According to r2SCAN-D4//ωB97X-D3(BJ), V⁻ production from gas-phase VI by electron attachment with I atom loss (remark: not checked against measurements; includes a large, rough spin-orbit shift) has a thermochemical threshold energy at 0 K of 2.70 eV. According to ωB97M-V//ωB97X-D3(BJ), the gas-phase dissociative ionization e⁻ + As2 → As⁺ + As + 2 e⁻ (parent molecule: diarsenic) (remark: an atom's spin-orbit lowering may be too small) has a thermochemical threshold energy at 0 K of 13.24 eV. At the r2SCAN-D4//ωB97X-D3(BJ) level, the gas-phase dissociative ionization e⁻ + HfCp2Me → HfCp2⁺ + CH3 + 2 e⁻ (remark: not checked against measurements) shows a thermochemical threshold energy at 0 K of 8.39 eV. At the r2SCAN-D4//ωB97X-D3(BJ) level, the gas-phase dissociative electron attachment e⁻ + n-C4H10 → CH3CHCH2CH3 + H⁻ (parent molecule: butane) (remark: not checked against measurements) shows a thermochemical threshold energy at 0 K of 3.22 eV. According to CCSD(T)//ωB97X-D3(BJ), the gas-phase ion-pair formation e⁻ + SnBr3I → SnBr3⁺ + I⁻ + e⁻ (remark: not checked against measurements) has a thermochemical threshold energy at 0 K of 7.63 eV. At the r2SCAN-D4//ωB97X-D3(BJ) level, e + CH2=CF → C2HF + H+ + 2e (dissociative ionization, gas phase) (parent molecule: 1-fluorovinyl radical) (remark: not checked against measurements) shows a thermochemical threshold energy at 0 K of 16.07 eV. At the PBE0-D3(BJ)//ωB97X-D3(BJ) level, the gas-phase dissociative ionization e⁻ + SiMe3(dmae) → SiMe2(dmae) + CH3⁺ + 2 e⁻ (dmae: 2-dimethylaminoethoxo) (remark: not checked against measurements) shows a thermochemical threshold energy at 0 K of 13.76 eV. At the r2SCAN-D4//ωB97X-D3(BJ) level, the gas-phase dissociative ionization e⁻ + PdMe2 → PdMe⁺ + CH3 + 2 e⁻ (remark: not checked against measurements) shows a thermochemical threshold energy at 0 K of 10.25 eV. At the r2SCAN-D4//ωB97X-D3(BJ) level, the gas-phase electron-impact dissociative ionization SeCl + e⁻ → Se⁺ + Cl + 2e⁻ (remark: not checked against measurements) shows a thermochemical threshold energy at 0 K of 12.63 eV. According to PBE0-D3(BJ)//ωB97X-D3(BJ), the gas-phase dissociative ionization e⁻ + TaF5(py) → TaF4(py)⁺ + F + 2 e⁻ (py: pyridine) (remark: not checked against measurements) has a thermochemical threshold energy at 0 K of 12.13 eV. At the r2SCAN-D4//ωB97X-D3(BJ) level, gas-phase negative ion formation via e⁻ + TaO2F → TaOF⁻ + O (remark: not checked against measurements) shows a thermochemical threshold energy at 0 K of 5.37 eV. At the ωB97M-V//ωB97X-D3(BJ) level, the gas-phase dissociative electron attachment e⁻ + GeH2Ph → GeHPh + H⁻ (remark: not checked against measurements) shows a thermochemical threshold energy at 0 K of 1.46 eV. At the B2GP-PLYP-D3(BJ)//ωB97X-D3(BJ) level, the gas-phase ion-pair formation e⁻ + TMDSO → CH3SiHOSiH(CH3)2⁺ (rearranged) + CH3⁻ + e⁻ (parent molecule: 1,1,3,3-tetramethyldisiloxane) (remark: not checked against measurements) shows a thermochemical threshold energy at 0 K of 10.11 eV. At the r2SCAN-D4//ωB97X-D3(BJ) level, the gas-phase ion-pair formation e⁻ + RhF2Cl → RhF2⁺ + Cl⁻ + e⁻ (remark: not checked against measurements) shows a thermochemical threshold energy at 0 K of 9.49 eV. At the PBE0-D3(BJ)//ωB97X-D3(BJ) level, the gas-phase dissociative ionization e⁻ + BH3(NHMe2) → BH3⁺ + HNMe2 + 2 e⁻ (remark: not checked against measurements) shows a thermochemical threshold energy at 0 K of 13.35 eV. According to r2SCAN-D4//ωB97X-D3(BJ), the gas-phase dissociative ionization e⁻ + Zr(NMe2)(OH)2 → Zr(OH)2 + NMe2⁺ + 2 e⁻ (remark: not checked against measurements; a ground state's spin is unsure; the ion is taken intact, though it has a lower isomer) has a thermochemical threshold energy at 0 K of 12.48 eV. At the B2GP-PLYP-D3(BJ)//ωB97X-D3(BJ) level, dissociative electron attachment to gas-phase GeBr3 yielding Br⁻ and GeBr2 (remark: not checked against measurements) shows a thermochemical threshold energy at 0 K of -1.74 eV. According to r2SCAN-D4//ωB97X-D3(BJ), the electron-induced fragmentation of a free Zn(NiPr2) molecule into a singly charged zinc cation, neutral NiPr2 and 2 outgoing electrons (remark: not checked against measurements) has a thermochemical threshold energy at 0 K of 9.98 eV. At the ωB97M-V//ωB97X-D3(BJ) level, the gas-phase dissociative ionization e⁻ + Htfac → tfac + H⁺ + 2 e⁻ (parent molecule: trifluoroacetylacetone (enol), tfac: the neutral radical of the trifluoroacetylacetonato ligand) shows a thermochemical threshold energy at 0 K of 17.51 eV. According to PBE0-D3(BJ)//ωB97X-D3(BJ), the gas-phase dissociative electron attachment e⁻ + SiHF2 → SiHF⁻ + F (remark: not checked against measurements) has a thermochemical threshold energy at 0 K of 4.35 eV. At the PBE0-D3(BJ)//ωB97X-D3(BJ) level, the gas-phase dissociative ionization e⁻ + InHFCl → InHCl⁺ + F + 2 e⁻ (remark: not checked against measurements) shows a thermochemical threshold energy at 0 K of 12.03 eV. At the B2GP-PLYP-D3(BJ)//ωB97X-D3(BJ) level, the gas-phase dissociative ionization e⁻ + Ti(NEt2)2 → Ti(NEt2) + NEt2⁺ (rearranged) + 2 e⁻ (remark: not checked against measurements; a ground state's spin is unsure; an electronic state is unsure) shows a thermochemical threshold energy at 0 K of 8.71 eV. At the CCSD(T)//ωB97X-D3(BJ) level, the gas-phase dissociative ionization e⁻ + CH2NMe2 → MeN=CH2 + CH3⁺ + 2 e⁻ (parent molecule: dimethylaminomethyl radical) (remark: not checked against measurements) shows a thermochemical threshold energy at 0 K of 10.58 eV. At the PBE0-D3(BJ)//ωB97X-D3(BJ) level, gas-phase negative ion formation via e⁻ + MoCl5(AsH3) → MoCl4(AsH3)⁻ + Cl (remark: not checked against measurements) shows a thermochemical threshold energy at 0 K of -0.91 eV. According to B2GP-PLYP-D3(BJ)//ωB97X-D3(BJ), the gas-phase dissociative ionization e⁻ + SbCl2(NHMe) → SbCl(NHMe)⁺ + Cl + 2 e⁻ (remark: not checked against measurements) has a thermochemical threshold energy at 0 K of 10.40 eV. At the CCSD(T)//ωB97X-D3(BJ) level, OAc⁻ formation via Co atom loss upon electron attachment to gas-phase Co(OAc) (remark: not checked against measurements; spin-contaminated) shows a thermochemical threshold energy at 0 K of 0.78 eV. According to CCSD(T)//ωB97X-D3(BJ), the gas-phase dissociative electron attachment e⁻ + SnMe(OH)3 → Sn(OH)3⁻ + CH3 (remark: not checked against measurements) has a thermochemical threshold energy at 0 K of -0.06 eV. At the r2SCAN-D4//ωB97X-D3(BJ) level, the gas-phase dissociative ionization e⁻ + SeMe(CF3) → SeMe⁺ + CF3 + 2 e⁻ (remark: not checked against measurements) shows a thermochemical threshold energy at 0 K of 11.42 eV. According to CCSD(T)//ωB97X-D3(BJ), gas-phase negative ion formation via e⁻ + ReOF → ReF⁻ + O (remark: not checked against measurements; some of this molecule's thresholds have a large triples correction) has a thermochemical threshold energy at 0 K of 5.31 eV. According to ωB97M-V//ωB97X-D3(BJ), the gas-phase dissociative ionization e⁻ + WOCl4(NHMe2) → WOCl4⁺ + HNMe2 + 2 e⁻ (remark: not checked against measurements) has a thermochemical threshold energy at 0 K of 11.48 eV. According to CCSD(T)//ωB97X-D3(BJ), gas-phase negative ion formation via e⁻ + SiFCl2I → SiFCl2⁻ + I (remark: not checked against measurements) has a thermochemical threshold energy at 0 K of 0.38 eV. At the B2GP-PLYP-D3(BJ)//ωB97X-D3(BJ) level, the gas-phase dissociative ionization e⁻ + dmae → (CH3)2NCH2CHO + H⁺ + 2 e⁻ (parent molecule: 2-dimethylaminoethoxyl radical) (remark: not checked against measurements) shows a thermochemical threshold energy at 0 K of 14.20 eV.